First-principles data

crystal  system  theory  remark  result
H-saturated Si(100)-(2×1) dimer surface, one H per dimer atom  reaction Si-H* + Co(iPr-amd)2 → Si-Co(iPr-amd)* + HiPr-amd (ligand exchange on a hydrogen-ended surface; iPr-amd = N,N'-diisopropylacetamidinato), periodic surface cell, 1.18 nm²  rev-vdW-DF2//r2SCAN+rVV10  not checked against measurements; a structure isn't fully relaxed  adsorption energy before reaction (negative if bound) -0.80 eV; reaction energy from separated reactants to separated products 0.38 eV; reaction energy ΔE, separated reactants → separated products, at the most favorable site found -0.50 eV; reaction energy excluding product desorption (separated reactants to adsorbed products) -1.01 eV
β-Si₃N₄(0001) (NH₂: 6.0/nm², NH: 6.0/nm²)  reaction N-H* + [Cu(iPr-amd)]2 → N-Cu2(iPr-amd)* + HiPr-amd (first ligand exchange; iPr-amd = N,N'-diisopropylacetamidinato), slab area 1.50 nm² per cell  rev-vdW-DF2//r2SCAN+rVV10  not checked against measurements  reactant adsorption energy (negative if bound) -1.18 eV; reaction energy from separated reactants to separated products 0.47 eV; ΔE_rxn (separated reactants → separated products, best site found) 0.11 eV; energy change on going from infinitely separated reactants to surface-bound products, before any desorb -0.52 eV; desorption energy of the gaseous byproduct 0.98 eV
Ge(111) surface covered with adsorbed fluorine  reaction H(g) + F* → HF(g) (abstraction by a radical) at a surface Ge atom, periodic surface cell, 1.25 nm²  HSE06-D3(BJ)//r2SCAN+rVV10 with a CCSD(T) cluster correction  not checked against measurements  adsorption energy before reaction (negative if bound) -0.01 eV; reaction energy from separated reactants to separated products -1.44 eV; reaction energy excluding product desorption (separated reactants to adsorbed products) -1.78 eV; desorption energy E_des (gaseous product) 0.34 eV
HfF4(100)  ligand transfer F* + SnCl4 → Cl* + SnFCl3, which hands Cl to a top Hf atom (originally bonded to 6 F), 1.52 nm² cell  RPBE//r2SCAN+rVV10  not checked against measurements  adsorption energy before reaction (negative if bound) 0.63 eV; reaction energy from the separated reactants to the separated products 0.65 eV; E(adsorbed products) − E(separated reactants) 1.03 eV; desorption energy of the product molecule -0.38 eV
otherwise H-covered diamond(001)-2×1  reaction C2H2(g) → C2H2* (addition to dangling bonds; one C atom bonds to the bare site) at a bare C atom, a neighbouring C bears H, 1.01 nm² cell  ωB97M-V//r2SCAN+rVV10  not checked against measurements  adsorption energy before reaction (negative if bound) -0.24 eV; reaction energy ΔE, separated reactants → product -1.45 eV
a-HfO₂ with 6.7 F/nm²  ligand transfer F* + GeCl4 → Cl* + GeFCl3, which hands Cl to a top Hf atom (originally bonded to 5 F and 1 O), 1.19 nm^2 surface supercell  rev-vdW-DF2//r2SCAN+rVV10  not checked against measurements; one patch of a glass that a learned potential made; the surface is metastable, as it has a lower form  adsorption energy before reaction (negative if bound) -0.56 eV; reaction energy from the separated reactants to the separated products 0.38 eV; E(adsorbed products) − E(separated reactants) -0.05 eV; desorption energy of the product molecule 0.43 eV
otherwise uncovered (112̄0) surface of InN  reaction H2O(g) + H* → OH* + H2(g) (exchange with a surface group; the molecule's H atom bonds to the surface group's H atom, and the rest of the molecule stays on the surface) at a surface In atom, periodic surface cell, 1.40 nm²  r2SCAN+rVV10  not checked against measurements  adsorption energy before reaction (negative if bound) -1.54 eV; reaction energy from separated reactants to separated products -0.02 eV; reaction energy excluding product desorption (separated reactants to adsorbed products) -0.16 eV; desorption energy E_des (gaseous product) 0.14 eV
bare (110)-oriented InAs substrate  etch step CH3F(g) → CH3 (on 1 As) + F (on 1 In) (CH3F breaking its C-F bond), supercell cross-section 1.57 nm²  RPBE//r2SCAN+rVV10  not checked against measurements  reactant adsorption energy (negative if bound) 0.00 eV; ΔE (separated reactants → product) -0.71 eV
(112̄0) face of alpha-AlF₃  ligand transfer F* + AlCl(CH3)2 → CH3* + AlFCl(CH3), which hands CH3 to a top Al atom (originally bonded to 5 F), 1.39 nm^2 surface supercell  HSE06-D3(BJ)//r2SCAN+rVV10  not checked against measurements  adsorption energy before reaction (negative if bound) -2.26 eV; reaction energy from the separated reactants to the separated products -0.16 eV; E(adsorbed products) − E(separated reactants) -2.39 eV; desorption energy of the product molecule 2.23 eV
Si₀.₅Ge₀.₅(100)(2×1) with two H per dimer (one on each atom)  etch step (*Ge)(*Si)(*SiH)GeH + HCl(g) → (*Ge)(*SiH)GeHCl + *SiH (HCl breaking the Ge-Si back bond), Ge site, starting neighbours H 1.54 Å, Si 2.40 Å, Si 2.46 Å, Ge 2.44 Å, the 2.40 Å bond breaks, 1.22 nm² surface cell  r2SCAN+rVV10  not checked against measurements; one random arrangement of the alloy  reactant adsorption energy (negative if bound) -0.17 eV; ΔE (separated reactants → product) 0.02 eV
clean InP(110)  reaction CBr4(g) → CBr3* + Br* (dissociative adsorption; CBr3 goes to the P atom and Br to the In atom) at two bonded surface atoms (bare In and bare P), 1.47 nm² cell  ωB97M-V//r2SCAN+rVV10  not checked against measurements  adsorption energy before reaction (negative if bound) -0.51 eV; reaction energy ΔE, separated reactants → product -2.77 eV
α-cristobalite SiO₂(101) with a single-silanol surface concentration of 4.9 × 10¹⁴ cm⁻²  reaction O-AlH2(NEtMe2)* + NH3 → O-AlH(NH2)(NEtMe2)* + H2 (co-reactant's ligand exchange; following O-H* + AlH3(NEtMe2) → O-AlH2(NEtMe2)* + H2; the grafted Al is bonded to one O of the surface), slab area 1.63 nm² per cell  HSE06-D3(BJ)//r2SCAN+rVV10  not checked against measurements  reactant adsorption energy (negative if bound) -0.69 eV; reaction energy from separated reactants to separated products -0.77 eV; ΔE_rxn (separated reactants → separated products, best site found) -0.86 eV; energy change on going from infinitely separated reactants to surface-bound products, before any desorb -0.86 eV; desorption energy of the gaseous byproduct 0.09 eV
a-Si₂N₂O with coverages of 1.7 nm⁻² for NH₂, 3.4 nm⁻² for OH and 3.4 nm⁻² for NH  etch step (*NH)2(*O)Si(OH) + HF(g) → (*NH)2(*O)SiF + H2O(g) (HF replacing OH), site: Si, initial bonds: O 1.62 Å, O 1.66 Å, N 1.70 Å, N 1.73 Å, bond broken: 1.62 Å, cell area: 1.18 nm²  r2SCAN+rVV10  not checked against measurements; one patch of a glass that a learned potential made; one site of one small amorphous model; the surface is metastable, as it has a lower form  reactant adsorption energy (negative if bound) -0.87 eV
hydroxylated (0001) surface of α-Al₂O₃ with a bridging OH density of 15.3 nm⁻²  reaction O-H* + SbCl3 → O-SbCl2* + HCl (first ligand exchange), periodic surface cell, 1.37 nm²  r2SCAN+rVV10  not checked against measurements  adsorption energy before reaction (negative if bound) -0.96 eV; reaction energy from separated reactants to separated products -0.18 eV; reaction energy ΔE, separated reactants → separated products, at the most favorable site found -0.45 eV; reaction energy excluding product desorption (separated reactants to adsorbed products) -0.61 eV; desorption energy E_des (gaseous product) 0.42 eV
hydroxyl-terminated β-Ga₂O₃(010), 5.8 terminal OH and 5.8 bridging OH per nm²  reaction O-H* + In(NMe2)3 → O-In(NMe2)2* + HNMe2 (first ligand exchange), periodic surface cell, 1.37 nm²  RPBE//r2SCAN+rVV10  not checked against measurements; a more strongly bound state lies off this path  adsorption energy before reaction (negative if bound) 0.07 eV
hydroxylated w-ZnO(0001) with 5.6 bridging OH nm⁻²  reaction O-H* + InCl3 → O-InCl2* + HCl (first ligand exchange), slab area 1.08 nm² per cell  RPBE//r2SCAN+rVV10  not checked against measurements; includes a rearrangement of the surface; the polar slab has an unscreened field  reactant adsorption energy (negative if bound) -1.72 eV
single-layer MoS₂ with one upper-sublayer S vacancy per 16 upper-sublayer S atoms  etch step CH3Cl(g) → CH3 (near the surface, with no covalent bond to it) + Cl (on 3 Mo) (CH3Cl breaking its C-Cl bond), supercell cross-section 1.40 nm²  HSE06-D3(BJ)//r2SCAN+rVV10  not checked against measurements  reactant adsorption energy (negative if bound) -0.37 eV; ΔE (separated reactants → product) 0.05 eV; energy of the same dissociation relative to the separated reactants, product in its lowest-energy structure found even if bonded otherwise than in the equation -0.51 eV
hydroxylated monoclinic ZrO2(-111), with 2.3 terminal OH, 2.3 bridging OH and 2.3 H2O per nm²  reaction O-H* + ZnEt2 → O-ZnEt* + C2H6 (first ligand exchange), 1.33 nm² cell  HSE06-D3(BJ)//r2SCAN+rVV10  not checked against measurements  adsorption energy before reaction (negative if bound) -1.08 eV; reaction energy ΔE, separated reactants → separated products, at the most favorable site found -1.98 eV
hydroxylated bixbyite In₂O₃(111) surface with a bridging OH density of 3.4 nm⁻²  reaction O-ZnMe* + H2O → O-Zn(OH)* + CH4 (co-reactant's ligand exchange; following O-H* + ZnMe2 → O-ZnMe* + CH4; the grafted Zn is bonded to one O and one OH of the surface), periodic surface cell, 1.78 nm²  r2SCAN+rVV10  not checked against measurements  adsorption energy before reaction (negative if bound) -1.12 eV; reaction energy from separated reactants to separated products -0.48 eV; reaction energy ΔE, separated reactants → separated products, at the most favorable site found -0.68 eV; reaction energy excluding product desorption (separated reactants to adsorbed products) -0.81 eV; desorption energy E_des (gaseous product) 0.33 eV
Pt(111) clean surface  reaction CCTBA → CO* + C11H10Co2O5* (dissociative adsorption), periodic surface cell, 1.07 nm²  rev-vdW-DF2//r2SCAN+rVV10  not checked against measurements; its electronic state is in doubt  adsorption energy before reaction (negative if bound) -2.32 eV; reaction energy ΔE, separated reactants → product -2.60 eV; ΔE_rxn from the separated reactants to the product, at the most favourable site found -4.51 eV
clean AlN(000-1)-2×2 with Al adatoms  reaction PH3(g) → PH2* + H* (dissociative adsorption; PH2 goes to the Al adatom and H to the N rest atom) at an adatom and the nearest rest atom (bare Al and bare N), 1.00 nm² cell  rev-vdW-DF2//r2SCAN+rVV10  not checked against measurements  adsorption energy before reaction (negative if bound) -1.05 eV; reaction energy ΔE, separated reactants → product -2.81 eV
LiF(100)  ligand transfer F* + BF2Cl → Cl* + BF3, which hands Cl to a top Li atom (originally bonded to 5 F), 1.18 nm^2 surface supercell  HSE06-D3(BJ)//r2SCAN+rVV10  not checked against measurements  adsorption energy before reaction (negative if bound) -1.02 eV; E(adsorbed products) − E(separated reactants) 0.18 eV; reaction energy ΔE = E(separated products) − E(separated reactants), lowest-energy surface structure found -0.51 eV
β-ZrF₄ (100) surface  ligand transfer F* + Zn(C2H5)2 → C2H5* + ZnF(C2H5), which hands C2H5 to a top Zr atom (originally bonded to 6 F), 1.54 nm^2 surface supercell  HSE06-D3(BJ)//r2SCAN+rVV10  not checked against measurements  adsorption energy before reaction (negative if bound) -0.43 eV; reaction energy from the separated reactants to the separated products 0.79 eV
clean Ge(001)-2×1  reaction SiHCl3(g) → SiCl3* + H* (dissociative adsorption; SiCl3 goes to the Sn atom and H to the Ge atom) at the two atoms of one dimer (bare Ge and bare Sn), 2.56 nm² cell  rev-vdW-DF2//r2SCAN+rVV10  not checked against measurements  adsorption energy before reaction (negative if bound) -0.39 eV; reaction energy ΔE, separated reactants → product -1.07 eV
clean GaAs(110)  reaction AsH3(g) → AsH2* + H* (dissociative adsorption; AsH2 goes to the Ga atom and H to the N atom) at two bonded surface atoms (bare Ga and bare N), 1.35 nm² cell  HSE06-D3(BJ)//r2SCAN+rVV10  not checked against measurements  adsorption energy before reaction (negative if bound) -0.84 eV; reaction energy ΔE, separated reactants → product -2.01 eV
bare (110)-oriented In₀.₅Ga₀.₅As substrate  etch step CH3Cl(g) → CH3 (on 1 As) + Cl (on 1 In) (CH3Cl breaking its C-Cl bond), supercell cross-section 1.46 nm²  HSE06-D3(BJ)//r2SCAN+rVV10  not checked against measurements; the alloy is an ordered stand-in  reactant adsorption energy (negative if bound) -0.61 eV; ΔE (separated reactants → product) -1.52 eV
anatase TiO₂(001) without adsorbates  etch step CF4(g) → CF3 (on 1 O and 1 Ti) + F (on 1 Ti), with the surface's Ti-O parted (CF4 breaking its C-F bond), 1.28 nm^2 surface supercell  HSE06-D3(BJ)//r2SCAN+rVV10  not checked against measurements; the surface is metastable, as it has a lower form  adsorption energy before reaction (negative if bound) -0.18 eV; ΔE_rxn (separated reactants → product) -2.61 eV
bare (110)-oriented GaAs substrate  etch step COF2(g) → COF (on 1 As) + F (on 1 Ga) (COF2 breaking its C-F bond), supercell cross-section 1.35 nm²  r2SCAN+rVV10  not checked against measurements  reactant adsorption energy (negative if bound) -0.50 eV; ΔE (separated reactants → product) -0.96 eV
O-precovered Ru(0001) (0.25 ML, hcp hollows, 2×2 overlayer)  reaction InMe3 → InMe2* + Me* (dissociative adsorption), periodic surface cell, 1.01 nm²  RPBE//r2SCAN+rVV10  not checked against measurements  adsorption energy before reaction (negative if bound) 0.44 eV; reaction energy ΔE, separated reactants → product -0.20 eV